Calculated properties

Ti-Pd-Al compound TiPd₂Al (P6₃/mmc, hexagonal) by r2SCAN meta-GGA => ΔEf -0.71 eV/atom
Au3GaTe4 (I-42m) by HSE06 hybrid DFT (remark: doubtful: it includes the strain energy of another functional's geometry) => ΔEf -0.15 eV/atom
Fe2InS2 (I4/mmm) by GGA-PBEsol => ΔEf -0.45 eV/atom
Cd1 Hg1 S1 Te1 (R3m, rhombohedral) by GGA-PBEsol => ΔEf -0.28 eV/atom
Zr-Pd-Zn-Ga compound Zr₂Pd₄ZnGa (P-6m2, hexagonal), superlattice period 2 + 2 by GGA-PBEsol => ΔEf -0.72 eV/atom
TiMoMgC (P63mc) by PET-OMat-S (machine-learned potential) => ΔEf -0.28 eV/atom
Hf-Zr-Sc-Nb compound Hf₂ZrScNb₄ (Cmm2, orthorhombic), superlattice period 2 + 2 by PET-OMat-S (machine-learned potential) => ΔEf 0.10 eV/atom
Ge1 S1 Se1 (P-4m2, tetragonal), superlattice period 2 + 2 by rev-vdW-DF2 => ΔEf -0.28 eV/atom
Zr-Pd-Ga compound ZrPd₂Ga (P6₃/mmc, hexagonal) by HSE06 hybrid DFT (remark: doubtful: it includes the strain energy of another functional's geometry) => ΔEf -0.91 eV/atom
Ge1 O2 Pt2 Sn1 (Pc, monoclinic), superlattice period 2 + 2 by HSE06 hybrid DFT => ΔEf -0.77 eV/atom
FeAuGa2 (Pmma) by GGA-PBEsol => ΔEf -0.11 eV/atom
RuGe (ruthenium germanide) (Pm-3m, cubic) by rSCAN (remark: doubtful: it includes the strain energy of another functional's geometry) => ΔEf -0.23 eV/atom